rev-vdW-DF2 predicts that N₂O on the bare iridium (111) surface (non-dissociative adsorption, θ = 0.98 nm⁻²) (remark: at best metastable, as a reacted form is lower in r2SCAN+rVV10) has a shortest bond length between an N atom of the adsorbate and an Ir atom of the surface of 1.99 Å.